Task: estimate the PET-MAD-S 1.6 (machine-learned potential) result for ScNi<sub>2</sub>Si<sub>3</sub> (I4/mmm, #139) (+2% strain applied along the [100] axis).
Answer: ΔE vs. the undeformed cell 3.102 meV atom⁻¹ and tension-positive uniaxial stress 3.550 GPa

Q: What does hybrid DFT (HSE06) give for Ba<sub>6</sub>SnO<sub>8</sub> (Fm-3m, #225) (+1.5% (001) biaxial strain) (remark: doubtful: two programs disagree under PBEsol)?
A: The ΔE vs. the undeformed cell is 3.622 meV atom⁻¹.